Simulation summary

Formula; Case; Functional; Remark; Quadrupole coupling C_Q of ¹⁷O [MHz]; Field-gradient asymmetry η
a-In–Ga–Zn–O with cation ratio In:Ga:Zn = 2:1:2; "O atom (bonded to 2 In and 2 Zn; 3.53 Å from the defect) at an O vacancy (charge 0; the missing O was bonded to 3 In and 1 Ga; nearest metals Ga at 1.6 Å, In at 1.9 Å, In at 2.4 Å, In at 2.4 Å and Ga at 3.5 Å)"; r2SCAN; "such values missed their lab check; a learned potential made the glass"; 2.19; 0.74